Within r2SCAN on HSE06 geometries, the Va$_{O}$-Va$_{O}$ complex in alpha-quartz silicon dioxide (charge +1, spin 1/2, about C1 symmetry, nucleus: O with 2 Si at 1.61 to 1.64 Å, 1.64 Å from the atom with the most spin, the higher in isotropic coupling's size of 2 such) (remark: this charge is never the stable one) is found to have a ¹⁷O C$_Q$ of -5.07 MHz and a site spin magnetisation (Voronoi-cell integration) of 0.054 electrons.
A vacancy of Al next to interstitial H in alpha-Al2O3 (R-3c) (charge -1, spin 1/2, about C1 symmetry, nucleus: O with 3 Al at 1.78 to 1.86 Å and 1 H at 2.04 Å, 3.14 Å from the atom with the most spin) was studied in r2SCAN on HSE06 geometries, where its ¹⁷O C$_Q$ equals -1.48 MHz and its site spin magnetisation (Voronoi-cell integration) equals 0.036 electrons.
Within r2SCAN on HSE06 geometries, the Va$_{Zn}$-In$_{Zn}$ complex in ZnO (zinc(II) oxide) (charge +1, spin 1, about Cs symmetry, nucleus: O with 3 Zn at 2.00 to 2.02 Å, with the most spin, mean of 2 alike) is found to have a ¹⁷O C$_Q$ of -7.04 MHz and a site spin magnetisation (Voronoi-cell integration) of 0.584 electrons.
Hg on Ga's site in InGaZnO4 (P2/m) (Ga and Zn ordered in rows, charge 0, spin 1/2, about Cs symmetry, nucleus: O with 1 Hg at 2.09 Å and 3 In at 2.19 to 2.22 Å, 4.27 Å from the atom with the most spin) was studied in r2SCAN on HSE06 geometries, where its ¹⁷O C$_Q$ equals -5.15 MHz and its site spin magnetisation (Voronoi-cell integration) equals 0.142 electrons.
A Cu$_{Ga}$ center in β-gallium(III) oxide (C2/m, monoclinic) (charge 0, spin 1, on the Ga site with 6 O at a mean 2.00 Å, about Cs symmetry, nucleus: O with 3 Ga at 1.87 to 2.08 Å and 1 Cu at 1.98 Å, 1.98 Å from the atom with the most spin) was studied in HSE (remark: the sign means little, as η is near 1), where its ¹⁷O C$_Q$ equals 2.15 MHz and its electric field gradient asymmetry parameter equals 0.93.
Within PBEsol on HSE06 geometries, an As$_{Zr}$ center in monoclinic zirconium dioxide (charge -2, spin 1/2, about C1 symmetry, nucleus: O with 3 Zr at 2.05 to 2.16 Å, 2.42 Å from the atom with the most spin) (remark: this charge is never the stable one; the sign means little, as η is near 1) is found to have a ¹⁷O C$_Q$ of 0.50 MHz.
N on O's site in hexagonal La2O3 (P-3m1) (charge 0, spin 1/2, on the O site with 6 La at a mean 2.73 Å, about D3d symmetry, nucleus: O with 4 La at 2.37 to 2.43 Å, 3.14 Å from the atom with the most spin, mean of 6 alike) was studied in r2SCAN on HSE06 geometries, where its ¹⁷O C$_Q$ equals -0.28 MHz and its site spin magnetisation (Voronoi-cell integration) equals 0.007 electrons.
Within r2SCAN on HSE06 geometries, the H$_{i}$-Si$_{Hf}$ complex in monoclinic hafnia (P2$_1$/c, monoclinic) (charge 0, spin 1/2, about C1 symmetry, nucleus: O with 3 Hf at 2.06 to 2.16 Å, 2.85 Å from the atom with the most spin) (remark: this charge is never the stable one) is found to have a ¹⁷O C$_Q$ of -0.98 MHz and a site spin magnetisation (Voronoi-cell integration) of 0.025 electrons.